* Ge2NbZr2 (space group P4/mbm), (211) surface: r²SCAN adsorption energy of H by r2SCAN -1.46 eV, adsorption energy of OH by r2SCAN -2.608 eV, adsorption energy of H less that of OH by r2SCAN 1.14 eV
* Ag2BaMnO8V2 (space group P-3): r2SCAN+U density 5.43 g/cm³, energy above competing phases 8 meV/atom
* Al2As4Sr3 (space group C2/c): derived from HSE06, and from the study of doping limits (r2SCAN+rVV10, against HSE06's band edges) span between the two doping limits 2.29 eV
* Ga2S2Te (space group Cc), (10-1) surface: r²SCAN surface energy 0.31 J/m²
* Pb7MgTi8O24 (space group Pm-3m): HSE volume 11.9 Å³ per atom
* orthorhombic ZnSiN2 (space group Pna21): HSE06+D3 net magnetic moment 0.00 μB per atom
* MnZn15 (space group P-6m2): r²SCAN volume 14.1 Å³ per atom
* Ho4OsTe (space group P21/m), elements: metals: r2SCAN+rVV10 energy of the cheapest swap of two unlike atoms 1.60 eV